IrP (Pnma) / optB88-vdW / density of electronic states g(E) within roughly 0.4 eV on either side of the Fermi level 0.378 states/eV per atom
TaPt3Se8 (C2/m), 6 GPa / HSE06+D3(BJ) / density of electronic states g(E) within roughly 0.4 eV on either side of the Fermi level 0.247 states/eV per atom
NbSn2PtSe8 (P2/m) / MS1 / density of electronic states g(E) within roughly 0.4 eV on either side of the Fermi level 0.293 states/eV per atom
Zr2CrMnCo2 (Cmcm), biaxial ε∥ = -3%, (100) plane / HSEsol / density of electronic states g(E) within roughly 0.4 eV on either side of the Fermi level 0.489 states/eV per atom / spin polarisation of the electronic states near the Fermi level -12.22 % / max. atomic spin moment ms 2.846 Bohr magnetons
PuOs2 (P63/mmc) / r²SCAN (remark: doubtful) / density of electronic states g(E) within roughly 0.4 eV on either side of the Fermi level 1.297 states/eV per atom / spin polarisation of the electronic states near the Fermi level 38.69 % / max. atomic spin moment ms 4.652 Bohr magnetons
YCo2Si2 (Fmmm), constrained to the UCo2Si2 lattice / r²SCAN / density of electronic states g(E) within roughly 0.4 eV on either side of the Fermi level 0.535 states/eV per atom
ordered Ta0.5Nb0.5S2 (P-3m1), +2% biaxial (0001) strain at constant perpendicular cell length / r2SCAN+D3(BJ) / density of electronic states g(E) within roughly 0.4 eV on either side of the Fermi level 0.679 states/eV per atom / E_strained − E_unstrained 13.01 meV atom⁻¹ / average in-plane normal stress (+ tensile, − compressive) 5.025 GPa
Ga5Al3N4Sb4 (R3m) / GGA-PBEsol / density of electronic states g(E) within roughly 0.4 eV on either side of the Fermi level 0.270 states/eV per atom
Y12AlSn3 (P4/mmm) / r2SCAN-L / density of electronic states g(E) within roughly 0.4 eV on either side of the Fermi level 1.312 states/eV per atom
ordered Ga2.5Al0.5NAs2 (Cm), under uniaxial strain of +1.5% in the [001] direction / r²SCAN / density of electronic states g(E) within roughly 0.4 eV on either side of the Fermi level 0.025 states/eV per atom / E_strained − E_unstrained 1.917 meV atom⁻¹ / applied uniaxial stress (σ > 0 for tension) 2.213 GPa
MgHf2Ni9 (P4/mmm), biaxial ε∥ = +0.8%, (001) plane / GGA-PBEsol / density of electronic states g(E) within roughly 0.4 eV on either side of the Fermi level 0.881 states/eV per atom / spin polarisation of the electronic states near the Fermi level -16.48 % / max. atomic spin moment ms 0.305 Bohr magnetons / average in-plane normal stress (+ tensile, − compressive) 1.981 GPa
Mg3PtPd8 (R-3m) / HSE / density of electronic states g(E) within roughly 0.4 eV on either side of the Fermi level 0.485 states/eV per atom
Au2Cu (Cmcm) / optB88-vdW / density of electronic states g(E) within roughly 0.4 eV on either side of the Fermi level 0.275 states/eV per atom
BaPbTiNbO6 (I4/mmm), 3 GPa / vdW-DF3-opt2 / density of electronic states g(E) within roughly 0.4 eV on either side of the Fermi level 0.236 states/eV per atom
V2Sn3S3Se7 (P3m1) / rev-vdW-DF2 / density of electronic states g(E) within roughly 0.4 eV on either side of the Fermi level 0.491 states/eV per atom / spin polarisation of the electronic states near the Fermi level 63.97 % / max. atomic spin moment ms 1.363 Bohr magnetons
Ge5Se7 (C2/m) / r²SCAN (remark: doubtful) / density of electronic states g(E) within roughly 0.4 eV on either side of the Fermi level 0.247 states/eV per atom
Zr4Co3NiSi4 (I-42m) / GGA-PBEsol / density of electronic states g(E) within roughly 0.4 eV on either side of the Fermi level 1.155 states/eV per atom
TaCoTe2 (P2_1/c), 6 GPa / vdW-DF3-opt2 / density of electronic states g(E) within roughly 0.4 eV on either side of the Fermi level 0.720 states/eV per atom
UIrSi (Pnma), biaxial ε∥ = +1.5%, (001) plane / GGA-PBEsol / density of electronic states g(E) within roughly 0.4 eV on either side of the Fermi level 1.741 states/eV per atom / spin polarisation of the electronic states near the Fermi level 42.16 % / max. atomic spin moment ms 0.994 Bohr magnetons / E_strained − E_unstrained 4.473 meV atom⁻¹ / average in-plane normal stress (+ tensile, − compressive) 2.684 GPa
InSbSe4 (P1) / HSE06+D3(BJ) / density of electronic states g(E) within roughly 0.4 eV on either side of the Fermi level 0.286 states/eV per atom
ordered Ta0.5Nb0.5Zn2Tl (P4/mmm), biaxial ε∥ = +1%, (110) plane / WC / density of electronic states g(E) within roughly 0.4 eV on either side of the Fermi level 0.320 states/eV per atom
Ti4CuTe8 (F-43m) / HSE / density of electronic states g(E) within roughly 0.4 eV on either side of the Fermi level 0.475 states/eV per atom
Ti7Ge4 (R-3m) / EV93 / density of electronic states g(E) within roughly 0.4 eV on either side of the Fermi level 0.935 states/eV per atom
Ru2Ni3PtAl6 (P4/mmm) / r²SCAN / density of electronic states g(E) within roughly 0.4 eV on either side of the Fermi level 0.356 states/eV per atom / isotropic shear modulus μ (Hill approximation) 97.71 GPa / Young's modulus (Voigt–Reuss–Hill average) 250.7 GPa / C11 280.9 GPa / C12 154.2 GPa / C13 134.7 GPa